- tetragonal Ga2S2Te (I41md), (001) in-plane biaxial strain of +2.4%: DFT (PBEsol) volume 26.0 Å³ per atom
- Ta2NbC3 (P-62c): vdW-DF density of states within about 0.4 eV of the Fermi level 0.553 states/eV per atom
- orthorhombic MgY2NiCd (Cmmm): DFT-LDA density of states within about 0.2 eV of the Fermi level 0.833 states/eV per atom
- monoclinic Ga5AlN6 (Cm), (001) in-plane biaxial strain of +3%: DFT (PBE) electron effective mass 0.16 electron masses
- cubic ErYGaCd (F-43m): DFT (PBEsol) magnetic moment 0.62 μB per atom
- HfS2 (hafnium(IV) sulfide), atomically thin sheet: DFT (PBE) ionization energy 6.40 eV
- rhombohedral ordered Hf0.5Zr0.5O2 (R-3m): DFT (PBEsol) lattice constant a 3.566 Å, lattice constant c 17.47 Å, density 8.638 g/cm³, mean distance to the nearest neighbour 2.176 Å
- tetragonal VTaO4 (P-4m2): DFT (PBEsol) formation energy -2.51 eV per atom